monoclinic HfO2 (P21/c), Zr on Hf's site next to interstitial N, charge 0, spin 1/2, about C1 symmetry, nucleus: O with 1 Zr at 2.05 Å and 2 Hf at 2.06 to 2.10 Å, 3.67 Å from the atom with the most spin; r2SCAN on HSE06 geometries (remark: this charge is never the stable one; in a test radical the isotropic part was over 25% off the all-electron value); Fermi contact hyperfine coupling a_iso of ¹⁷O: -3.01 MHz; electron–nuclear dipolar coupling constant T for ¹⁷O (A∥ = A_iso + 2T): -1.78 MHz
corundum (Al2O3), zirconium–chlorine complex (Zr_Al–Cl_O), charge 0, spin 1, about C1 symmetry, nucleus: O with 3 Al at 1.82 to 1.95 Å and 1 Zr at 2.31 Å, 2.31 Å from the atom with the most spin; DD-PBE0 on HSE06 geometries (remark: the ground state is unsure); Fermi contact hyperfine coupling a_iso of ¹⁷O: -8.34 MHz; electron–nuclear dipolar coupling constant T for ¹⁷O (A∥ = A_iso + 2T): -1.48 MHz; net spin within the atom's Voronoi cell: 0.040 electrons
ordered Hf0.5Zr0.5O2 (Pc), magnesium–fluorine complex (Mg_Hf–F_O), polar orthorhombic phase, Hf and Zr in alternate (001) planes, charge 0, spin 1/2, on the O site with 1 Hf and 2 Zr at a mean 2.11 Å, about C1 symmetry, nucleus: O with 2 Zr at 2.05 to 2.15 Å and 1 Hf at 2.13 Å, 2.78 Å from the atom with the most spin; DD-PBE0 on HSE06 geometries (remark: this charge is never the stable one); Fermi contact hyperfine coupling a_iso of ¹⁷O: -5.06 MHz; electron–nuclear dipolar coupling constant T for ¹⁷O (A∥ = A_iso + 2T): -4.11 MHz; ¹⁷O nuclear quadrupole coupling e²Qq/h: 2.14 MHz; net spin within the atom's Voronoi cell: 0.021 electrons
baddeleyite (ZrO2), strontium–niobium complex (Sr_Zr–Nb_Zr), charge -2, spin 1/2, about C1 symmetry, nucleus: O with 1 Zr at 1.99 Å, 1 Nb at 2.01 Å and 1 Sr at 2.44 Å, 2.01 Å from the atom with the most spin; PBEsol on HSE06 geometries; Fermi contact hyperfine coupling a_iso of ¹⁷O: 5.09 MHz; electron–nuclear dipolar coupling constant T for ¹⁷O (A∥ = A_iso + 2T): -3.26 MHz; net spin within the atom's Voronoi cell: 0.038 electrons